{"compound": "clean Co(0001) surface", "system": "surface Co atom (bonded to 9 Co, and to C of the adsorbate; level with the adsorbate-free surface's top heavy atom) beside intact adsorbed RuCp2, surface coverage 1.19 nm⁻²", "method": "PBEsol ΔSCF on r2SCAN+rVV10 geometries", "remark": "its lab check passed, but had no case like this; partly dissociated, with a bond stretched by over 18%; at best metastable, as a reacted form is lower; about the mean of a spin-split line", "Co 2p3/2 BE shift from the substrate signal [eV]": -0.20}